Calculated properties

optB88-vdW//r2SCAN+rVV10 predicts that an inhibitor layer of pyrrole (bound by pyrrole → C4H4N* + ½ H2) on pristine Cu(111) (1.48 nm² supercell) (remark: r2SCAN+rVV10 missed its lab check on layers' densities and losses; the full layer is unfavourable at 200 °C and 100 Pa) has a reaction energy per added molecule from 3.4 to 4 per nm² of -0.07 eV and a reaction energy per added molecule from 4 to 4.7 per nm² of 0.39 eV.

rev-vdW-DF2//r2SCAN+rVV10 gives an inhibitor layer of hexamethyldisilazane (bound by SiMe3(NHSiMe3) → Si2C6H18N* + ½ H2) on pristine W(110) (1.48 nm² supercell) (remark: r2SCAN+rVV10 missed its lab check on layers' densities and losses; a molecule has in effect broken; its electronic state is in doubt) a reaction energy per added molecule from 2 to 2.7 per nm² of 0.18 eV.

HSE06-D3(BJ)//r2SCAN+rVV10 predicts that an inhibitor layer of pentanenitrile (bound by BuCN + H* → C5H10N*) on a-Al2O3 with an OH site density of 7.2 sites/nm² (1.11 nm² supercell) (remark: r2SCAN+rVV10 missed its lab check on layers' densities and losses; one patch of a glass that a learned potential made; sensitive to the site; the slab has a lower form; this layer may not form) has a reaction energy per added molecule from 0 to 0.9 per nm² of -1.20 eV, a reaction energy per added molecule from 0.9 to 1.8 per nm² of -1.43 eV, a reaction energy per added molecule from 1.8 to 2.7 per nm² of -1.03 eV, a reaction energy per added molecule from 2.7 to 3.6 per nm² of -1.56 eV, a reaction energy per added molecule from 3.6 to 4.5 per nm² of -0.80 eV and a reaction energy per added molecule from 4.5 to 5.4 per nm² of -0.12 eV.

ωB97M-V//r2SCAN+rVV10 gives an inhibitor layer of pyrrole (bound by pyrrole + OH* → C4H4N* + H2O) on a-HfO2 with an OH site density of 6.7 sites/nm² (1.19 nm² supercell) (remark: r2SCAN+rVV10 missed its lab check on layers' densities and losses; one patch of a glass that a learned potential made; the full layer is unfavourable at 200 °C and 100 Pa) a reaction energy per added molecule from 2.5 to 3.3 per nm² of 0.50 eV and a reaction energy per added molecule from 3.3 to 4.2 per nm² of 1.23 eV.

optB88-vdW//r2SCAN+rVV10 predicts that an inhibitor layer of aniline (bound by aniline → C6H6N* + ½ H2) on Ru(0001) surface covered by a quarter monolayer of oxygen on hcp sites in a (2×2) pattern (1.76 nm² supercell) (remark: r2SCAN+rVV10 missed its lab check on layers' densities and losses) has a reaction energy per added molecule from 0 to 0.6 per nm² of -0.98 eV, a reaction energy per added molecule from 0.6 to 1.1 per nm² of -1.03 eV, a reaction energy per added molecule from 1.1 to 1.7 per nm² of -1.04 eV, a reaction energy per added molecule from 1.7 to 2.3 per nm² of -0.97 eV, a reaction energy per added molecule from 2.3 to 2.8 per nm² of -1.10 eV and a reaction energy per added molecule from 2.8 to 3.4 per nm² of -1.33 eV.

optB88-vdW//r2SCAN+rVV10 gives an inhibitor layer of bis(dimethylamino)dimethylsilane (bound by SiMe2(NMe2)2 + H* → SiC4H12N* + C2H7N) on amorphous SiO2 with a methylated surface, used as a model of SiOCH, having 2.8 Si-CH3 and 1.4 OH per square nanometer (1.45 nm² supercell) (remark: r2SCAN+rVV10 missed its lab check on layers' densities and losses; another form might fill its gaps; one patch of a glass that a learned potential made; the slab may have a lower form) a reaction energy per added molecule from 0 to 0.7 per nm² of -1.25 eV and a reaction energy per added molecule from 0.7 to 1.4 per nm² of 0.12 eV.

optB88-vdW//r2SCAN+rVV10 gives an inhibitor layer of (dimethylamino)dimethyl(octyl)silane (bound by SiMe2(nOct)(NMe2) → SiC12H28N* + ½ H2) on pristine Mo(110) (1.54 nm² supercell) (remark: r2SCAN+rVV10 missed its lab check on layers' densities and losses) a reaction energy per added molecule from 0 to 0.7 per nm² of -2.17 eV, a reaction energy per added molecule from 0.7 to 1.3 per nm² of -1.83 eV, a reaction energy per added molecule from 1.3 to 2 per nm² of -1.21 eV, a reaction energy per added molecule from 2 to 2.6 per nm² of -0.81 eV and a reaction energy per added molecule from 2.6 to 3.3 per nm² of 3.29 eV.